unsupported (-111) nanosheet comprising 6 cationic layers of m-HfO2 (P21/c), bare, doped with 2 N for O and 1 O vacancy per 44 Å² cell, dopants in the second cation layer by one-shot HSE06 on r2SCAN+rVV10 orbitals and geometries (remark: the same calculation in r2SCAN+rVV10 missed its lab check) -> energy change on dopant segregation from the middle of the slab (negative if energetically preferred) -0.141 eV per N
unsupported (-111) nanosheet comprising 6 cationic layers of m-ZrO2 (P21/c), bare, doped with 2 N for O and 1 O vacancy per 44 Å² cell, dopants in the outermost cation layer by one-shot HSE06 on r2SCAN+rVV10 orbitals and geometries (remark: the same calculation in r2SCAN+rVV10 missed its lab check) -> energy change on dopant segregation from the middle of the slab (negative if energetically preferred) -0.490 eV per N